DFT results

V_O–2H cluster near the SiO₂/4H-SiC(112̄0) heterointerface, 0.6 Å into the amorphous SiO2 from interface 1 by HISS (remark: one site in one model; one charge is only metastable; the passivant doesn't stay bonded at the defect; a nearby site is lower; a lower state of another sort isn't counted; the same calculation in HSE06 missed its lab check) => +4/+2 CTL referenced to the 4H-SiC VBM -1.16 eV